First-principles data

We ran r2SCAN on zinc-blende SnC (space group F-43m) and found that its density is 6.747 g cm⁻³, its ⟨d_NN⟩ is 2.186 Å, its avg. distance from Sn to its 4 NNs is 2.186 Å and its avg. distance from C to its 4 NNs is 2.186 Å.
We ran HSE12s on the (11-20) surface of RbAmO2F2 (space group R-3m) (8.5 Å film) (remark: doubtful) and found that its calculated band gap is 4.01 eV.
We ran r2SCAN on a neutral Zn-on-Zr antisite in Zr3PtNi2Zn3 (space group P31m) (27-atom cell) and found that its electronic DOS in a window of about ±0.4 eV centered on the Fermi energy is 0.635 states/eV per atom.
When the Zn-Al compound ZnAl (space group No. 123) is calculated with rev-vdW-DF2, the electronic DOS in a window of about ±0.2 eV centered on the Fermi energy is 0.306 states/eV per atom and the mean carrier speed at the Fermi energy is 15.83 10⁵ m/s.